reaction Al(C2H5)2(Cp)* → Al(C2H5)2* + (Cp)* on Al-terminated Al3Ta(110)
functional: harmonic transition-state theory on RPBE//rev-vdW-DF2
common logarithm of the rate constant of the back reaction in s⁻¹ per site, at 300 °C and unit coverages: 4.9
base-10 logarithm of the reactive sticking coefficient at 300 °C: -9.6

SiH3OC(CH3)(CHC(CH3)(O))* → acac* + SiH3* on the Si-terminated CoSi2(111) surface, acac: acetylacetonate
functional: harmonic transition-state theory on RPBE//rev-vdW-DF2
common logarithm of the rate constant of the back reaction in s⁻¹ per site, at 300 °C and unit coverages: 1.5
base-10 logarithm of the reactive sticking coefficient at 300 °C: -12.5

elementary step SiCH3* → CH3* + Si* on C-covered Mo(110) with 12.5 preadsorbed C atoms per nm², 1.12 nm² cell
functional: harmonic transition-state theory on rev-vdW-DF2
remark: this method missed its lab check on clean surfaces' barriers; the surface itself rearranges; the layer rearranges into a lower form than its reference; an adsorbed state may be short-lived; the layer has a lower arrangement that the search missed; the barrier may be too high, as the path starts above the reactants' lowest state; counts from the reactant's rearranged layer; the top may be too high, as its layer is in a higher form than the reactant's; may include a further rebuilding of the surface; the barrier may be too low, as DFT didn't follow the whole path
common logarithm of the rate constant of the back reaction in s⁻¹ per site, at 300 °C and unit coverages: -5.9

elementary step N2H4* + O* → NH2NH* + OH* on β-Mo2N(001) with mixed Mo/N termination
functional: harmonic transition-state theory on rev-vdW-DF2
remark: this method missed its lab check on barriers
common logarithm of the rate constant of the back reaction in s⁻¹ per site, at 300 °C and unit coverages: 10.4

the reaction CHC(C)O* → CCO* + CH* on Rh(211) precovered with 16.9 O per nm², 1.07 nm² cell
functional: harmonic transition-state theory on RPBE//rev-vdW-DF2
remark: the surface itself rearranges; an adsorbed state may be short-lived; the layer rearranges into a lower form than its reference; the layer has a lower arrangement that the search missed; the layer rearranges into a higher form than its reference, and a lower one may exist; may include a further rebuilding of the surface; the layer is metastable
common logarithm of the rate constant of the back reaction in s⁻¹ per site, at 300 °C and unit coverages: -1.8

the reaction SiBr2Cl2* → SiBrCl2* + Br* on Si-terminated C54-TiSi2(111)
functional: harmonic transition-state theory on RPBE//rev-vdW-DF2
common logarithm of the rate constant of the back reaction in s⁻¹ per site, at 300 °C and unit coverages: 1.9
base-10 logarithm of the reactive sticking coefficient at 300 °C: -12.6

decomposition of adsorbed SiBrI3 to adsorbed SiBrI2 and adsorbed I on the silicon-terminated (10-11) face of hexagonal MoSi2
functional: harmonic transition-state theory on r2SCAN+rVV10//rev-vdW-DF2
remark: the same calculation in rev-vdW-DF2 missed its lab check on barriers; the surface itself rearranges
common logarithm of the rate constant of the back reaction in s⁻¹ per site, at 300 °C and unit coverages: -6.7

the reaction Ir(CH2CHCH2)(CO)3* → Ir(CH2CCH2)(CO)3* + H* on Ir(111)
functional: harmonic transition-state theory on RPBE//rev-vdW-DF2
remark: the barrier may be far too high, as the path may not begin at the reactant's lowest pose; it probably has a faster way to split
common logarithm of the rate constant of the back reaction in s⁻¹ per site, at 300 °C and unit coverages: 6.1
base-10 logarithm of the reactive sticking coefficient at 300 °C: 0.0